DFT results

formula; space group; theory; remark; net magnetization [Bohr magnetons per atom]
LaPtBeO; P4/nmm, No. 129; DFT-PBEsol; -; 0.00
Ti15C8; Cm, No. 8; DFT (r2SCAN); the magnetic order is undecided; 0.00
ZrNb3V8B8C4; Cmmm; DFT (r2SCAN); -; 0.00
Pt3In2Sn; P6/mmm, No. 191; DFT (r2SCAN); -; 0.00
CaSb; P63/mmc, No. 194; DFT (r2SCAN); -; 0.00
Fe6Si2H; Fm-3m; DFT (r2SCAN); -; 1.69
Ca4Pb3Sn; P4/mmm; DFT-PBEsol; -; 0.00
Ca2Pb2ZrTi3O12; P4; DFT (r2SCAN); -; 0.00
Ta3B2C; Cmmm; DFT (r2SCAN); -; 0.00
Be3Ga8GeSi2B2As16; P-4, No. 81; DFT (r2SCAN); -; 0.00
K2Fe2SiO6; P43, No. 78; r²SCAN+U; -; 0.00
La2Y2O5(O2); C2/m; DFT (r2SCAN); -; 0.00